Calculated properties

Calculations on a (0001)-oriented surface of rhombohedral Al2Cu5 [R-3m, rhombohedral] (14.3 Å film) with BEEF-vdW yield a density of states within about 0.2 eV of the Fermi level of 0.358 states/eV per atom. With HISS, we obtain for neutral O_i in orthorhombic SnRu2La5 [Fmmm, orthorhombic] (32-atom cell) a density of states within about 0.4 eV of the Fermi level of 0.649 states/eV per atom. Calculations on ScInZnSe3 [P21/m] with HSE06 hybrid DFT yield a computed smallest direct gap of 2.070 eV. Calculations on triclinic ordered GaTe0.125Se0.625S0.25 [P1, triclinic] with r2SCAN+D3(BJ) yield a lattice constant a of 3.758 Å, a lattice constant b of 6.487 Å and a lattice constant c of 16.64 Å. With HISS, we obtain for the (110) surface of MgSc5Ni4 [P4/mmm] (8.9 Å film) a computed band gap of 0.00 eV. With DFT (PBEsol), we obtain for the (001) surface of YAsTe [Pnma] (8.0 Å film) a work function of 4.82 eV. With SevenNet-l3i5 (machine-learned potential), we obtain for Hf4C2AsTe [P-6m2] an elastic constant C44 of 66.16 GPa, a Poisson's ratio (Hill average) of 0.329, a longitudinal speed of sound in a polycrystal of 4.664 km/s, a transverse speed of sound in a polycrystal of 2.353 km/s and an elastic Debye temperature of 306.4 K. With HSE06 hybrid DFT, we obtain for a (11-20)-oriented surface of hexagonal NiPdCo2 [P-6m2, hexagonal] (3.8 Å film) a computed band gap of 0.00 eV.